Simulation summary

compound; case; functional; remark; result
surface obtained by adding 1.7 HF units per nm² to clean Si(100) with p(2×2) dimer buckling; recoil ejection of H from the surface, PKA: H with 1 H–Si bond to the surface, depth from topmost atom: 0.07 Å, E_PKA = 3.681 eV, direction: outward normal, cell: 1.18 nm², temperature: 0 K, one trajectory; r2SCAN molecular dynamics; -; "magnetic moment within the H's atomic spheres (at 2.14 fs) 0.00 μB; magnetic moment within the H's atomic spheres (at 4.97 fs) 0.00 μB; magnetic moment within the H's atomic spheres (at 9.24 fs) 0.32 μB; magnetic moment within the H's atomic spheres (at 15.36 fs) 0.36 μB"
rearranged form of amorphous SiO2 with OH; recoil ejection of H from the surface, PKA: outermost H with 1 H–O bond to the surface, E_PKA = 7.065 eV, direction: outward normal, cell: 1.45 nm², temperature: 0 K, one trajectory; r2SCAN molecular dynamics; a learned potential made the glass; "magnetic moment within the H's atomic spheres (at 1.51 fs) 0.00 μB; magnetic moment within the H's atomic spheres (at 3.28 fs) 0.00 μB; magnetic moment within the H's atomic spheres (at 6.06 fs) 0.25 μB; magnetic moment within the H's atomic spheres (at 11.09 fs) 0.35 μB; magnetic moment within the H's atomic spheres (at 18.79 fs) 0.38 μB"